1. AgCuTi (P3m1): PET-OMat-S (machine-learned potential) elastic constant C44 41.53 GPa, Poisson's ratio (Hill average) 0.359, longitudinal speed of sound in a polycrystal 4.361 km/s, transverse speed of sound in a polycrystal 2.043 km/s, elastic Debye temperature 273.7 K
2. TiNb2CN2 (P-6m2): SevenNet-l3i5 (machine-learned potential) elastic constant C44 76.74 GPa, Poisson's ratio (Hill average) 0.305, longitudinal speed of sound in a polycrystal 7.497 km/s, transverse speed of sound in a polycrystal 3.970 km/s, elastic Debye temperature 591.2 K
3. bcc elemental sodium: r2SCAN elastic constant C44 6.30 GPa, Drude plasma energy (mean over directions) 6.102 eV, resistivity times mean free path, ρλ (mean over directions) 14.36 10⁻¹⁶ Ω m², Poisson's ratio (Hill average) 0.335 [experiment: C44 = 4.19 GPa (single crystal, 299 K, adiabatic), plasma energy = 5.71 eV (bcc, optical), Poisson's ratio = 0.34 (bcc, 298 K)]
4. ordered Sc0.25Ga0.25Al0.5N (R3m): PET-OMat-S (machine-learned potential) elastic constant C44 114.1 GPa, Poisson's ratio (Hill average) 0.243, longitudinal speed of sound in a polycrystal 9.116 km/s, transverse speed of sound in a polycrystal 5.314 km/s, elastic Debye temperature 827.4 K